r2SCAN meta-GGA run on a-Al2O3–RuW interface (remark: a learned potential made the glass) finished: work function of the parted electrode = 4.34 eV, unrelaxed work of separation = 2.15 J/m²
r²SCAN+rVV10 run on interface between Au(001) and baddeleyite-type HfO2(−111) finished: spacing = 1.94 Å
r²SCAN+rVV10 run on I-42d MgGeAs2(001) on P-4m2 InGaAs2(100) [zincblende (110)], fit 2 finished: work of separation = 1.23 J/m², shortest distance across = 2.46 Å, interface dipole = 0.0675 eV
r2SCAN meta-GGA run on amorphous Zr0.8Al0.2O1.9 on 4H-SiC (remark: a learned potential made the glass) finished: insulator density = 4.82 g/cm³, insulator's optical permittivity = 4.13
r²SCAN+rVV10 run on hexagonal Zr(10-10)/tetragonal CaO2(001) junction finished: shortest distance across = 1.92 Å, interface dipole = -1.50 eV
r²SCAN+rVV10 run on InSe(0001) (P-6m2)/rhombohedral KNdTe2(0001) junction finished: work of separation = 0.202 J/m², shortest distance across = 3.21 Å, interface dipole = 1.81 eV
r²SCAN+rVV10 run on ζ-Fe2N-type V2C(111)/cubic TiN(100) junction finished: work of separation = 3.27 J/m², shortest distance across = 1.89 Å, contact potential = 0.957 eV
r²SCAN+rVV10 run on orthorhombic Cu2SnTe3(010)/α-Ti3SiC2(0001) junction finished: work of separation = 2.53 J/m², shortest distance across = 2.60 Å, contact potential = -0.391 eV
r²SCAN+rVV10 run on tetragonal PrSF(001)/monoclinic As2Te3(100) junction finished: work of separation = 0.337 J/m², shortest distance across = 3.36 Å, interface dipole = 0.311 eV
r²SCAN+rVV10 run on orthorhombic CuSe2(101)/tetragonal CdZnTe2(001) [zincblende (100)] junction (remark: this method failed a lab check: work of separation) finished: work of separation = 0.479 J/m²
r²SCAN+rVV10 with HSE06 band edges run on film of cubic OsSi(110) on cubic ZnSe(110) finished: valence offset (film less substrate) = 1.76 eV, conduction offset (film less substrate) = 0.212 eV
r²SCAN+rVV10 run on cubic BaO(100)/SiC(100) (F-43m) junction finished: shortest distance across = 2.82 Å